DFT results

IrSi [Pnma, orthorhombic], O at a vacancy trap on the Si sublattice, O neighboring 2 Si and 1 Ir, vacancy creation included, reference states: O2(g) for added O, elemental silicon for removed Si
functional: RPBE on rescaled r2SCAN geometries
remark: not checked against measurements
solution energy (without zero-point energy): 2.53 eV
solution energy (with zero-point energy from r2SCAN): 2.56 eV